Calculated properties

HSE06, on the structure from r2SCAN, of the electrons alone, at long wavelengths predicts that Hf3GeO8 in I-42m, no. 121 has a birefringence in HSE06 of 0.067 and a refractive index in HSE06 of 2.067. r2SCAN gives Y2Ir5P2 in R-3m, no. 166 a density of 13.36 g/cm³, an energy above competing phases of 121 meV/atom, a cohesive energy of 6.48 eV/atom and a states at Fermi level of 0.41 per eV per atom. r2SCAN with the gap of HSE06, with independent particles gives Gd3SbO3 in C2/m, no. 12 a film's extinction coefficient k at 193 nm of 1.36 and a film's refractive index n at 193 nm of 1.89. Meep, on r2SCAN with the gap of HSE06 gives Ba6Ni5O15 in R32, no. 155 a contrast of the mask's dense lines of 100 % and a mask's difference in best focus between two pitches of 9.5 nm. a fit to the RPA's screening (on r2SCAN's bands) predicts that Ruddlesden–Popper Sr3Ti2O7 has an inverse range of the screening of 1.41 Å⁻¹. r2SCAN gives ScInO3 in P63cm, no. 185 an energy of formation of -2.73 eV per atom. r2SCAN+U+rVV10 gives Na3MoO4 in Pmn21, no. 31 an energy of formation of -1.94 eV per atom. r2SCAN gives Ti2InN MAX phase(20-21) surface a surface energy of 1.63 J/m².